formula  symmetry  functional  average Sc-site bond length (first coordination sphere) [angstrom]
AlGaO6Sc2  Cm  PBEsol  2.115